[DFT-r2SCAN] InRu2Th2 (P4/mbm, tetragonal): density = 11.58 g/cm³, energy above competing phases = 81 meV/atom, cohesive energy = 5.86 eV/atom, states at Fermi level = 0.83 per eV per atom
[DFT-PBE] rocksalt YS (Fm-3m, cubic): density = 4.75 g/cm³, cohesive energy = 5.65 eV/atom, states at Fermi level = 0.47 per eV per atom; vs expt.: density 4.95 g/cm³ (cubic, theoretical density)
[DFT-PBE] BaAuSn (Pnma): density = 8.50 g/cm³, energy above competing phases = 16 meV/atom, cohesive energy = 3.40 eV/atom, states at Fermi level = 0.81 per eV per atom
[r2SCAN+rVV10] ZnKP (P63/mmc, hexagonal): density = 3.16 g/cm³, energy above competing phases = -103 meV/atom, cohesive energy = 2.63 eV/atom
[r2SCAN+rVV10] Bi2Ca4Te (I-42d, tetragonal): density = 5.38 g/cm³, energy above competing phases = -16 meV/atom, cohesive energy = 3.67 eV/atom
[r2SCAN+D4] ThAuN (R-3m, rhombohedral): density = 11.90 g/cm³, energy above competing phases = 61 meV/atom
[DFT-PBE] AuCu3-type Pd3La: density = 10.05 g/cm³, energy above competing phases = -64 meV/atom, cohesive energy = 4.64 eV/atom, states at Fermi level = 0.25 per eV per atom
[DFT-r2SCAN] Sr4P6ON12 (I-43m, cubic): density = 3.64 g/cm³, cohesive energy = 5.01 eV/atom
[DFT (LDA)] Sn2Ga2Pd3Mg2 (P3m1, trigonal): density = 7.29 g/cm³, states at Fermi level = 0.41 per eV per atom
[DFT-r2SCAN] Sc2LiCsO4 (R3m, rhombohedral): density = 4.49 g/cm³, energy above competing phases = 122 meV/atom, cohesive energy = 5.67 eV/atom
[DFT-r2SCAN] InSb2O4Cl (P4/mmm, tetragonal): density = 6.27 g/cm³, energy above competing phases = 17 meV/atom, cohesive energy = 4.02 eV/atom
[DFT-r2SCAN] InPt2Pd2 (C2/m, monoclinic): density = 15.00 g/cm³, energy above competing phases = 31 meV/atom, cohesive energy = 4.76 eV/atom, states at Fermi level = 0.72 per eV per atom